Simulation summary

When trigonal TlCrTeO6 in P-31c, #163 is calculated with r2SCAN meta-GGA, the m* of holes parallel to the (001) plane is 5.0 m_e and the hole eff. mass (c direction) is 19 m_e.

When monoclinic Ba2FeN2 in C2/m, #12 is calculated with r2SCAN meta-GGA, the effective hole mass along a direction tilted 4° from the normal to the b–c plane is 0.71 m_e, the m*_h,b is 3.1 m_e and the m_h* (4° from c) is 3.2 m_e.

We ran r2SCAN meta-GGA on BaSi(PO4)2 in R-3m and found that its m* of holes parallel to the (001) plane is 2.1 m_e and its hole eff. mass (c direction) is 4.3 m_e.

We ran r²SCAN+rVV10 on monoclinic Cs3ScS3 in C2/m, #12 and found that its m_h* at 12° from [10−1] is 2.1 m_e, its m_h* at 18° from [101] is 2.6 m_e and its m*_h,b is 34 m_e.

When rhombohedral Sr6YAl(BO3)6 in R-3, #148 is calculated with r2SCAN meta-GGA, the m* of holes parallel to the (001) plane is 22 m_e and the hole eff. mass (c direction) is 14 m_e.

When tetragonal Li2Ti2CoIrSi2 in P-4m2, #115 is calculated with r2SCAN meta-GGA, the m* of holes parallel to the (001) plane is 1.4 m_e and the hole eff. mass (c direction) is 4.5 m_e.

We ran r²SCAN+rVV10 on monoclinic C2H7CuNO6P2 in P21/c, #14 and found that its hole eff. mass (c direction) is 4.1 m_e and its m*_h,b is 12 m_e.

When monoclinic K2BaThS4 in P2/m, #10 is calculated with r²SCAN+rVV10, the effective hole mass along a direction tilted 3° from the normal to the b–c plane is 1.0 m_e, the m*_h,b is 1.2 m_e and the m_h* (3° from c) is 3.3 m_e.

When rhombohedral ordered LiMg0.5Zn0.5F3 in R3, #146 is calculated with r2SCAN meta-GGA, the m* of holes parallel to the (001) plane is 25 m_e and the hole eff. mass (c direction) is 9.3 m_e.

When rhombohedral ordered BaZr0.5Ti0.5S3 in R-3m, #166 is calculated with r2SCAN meta-GGA, the m* of holes parallel to the (001) plane is 0.62 m_e and the hole eff. mass (c direction) is 1.5 m_e.

We ran r²SCAN+rVV10 on monoclinic Zn2(O2)F4 in C2/m, #12 and found that its effective hole mass parallel to a is 4.6 m_e and its m*_h,b is 14 m_e.

We ran r2SCAN meta-GGA on monoclinic BaAl2GeO6 in C2/c, #15 and found that its m*_h,b is 1.8 m_e, its m* of holes at 5° from the a-axis is 3.1 m_e and its valence-band hole effective mass at an angle of 5° to the reciprocal axis c* is 3.1 m_e.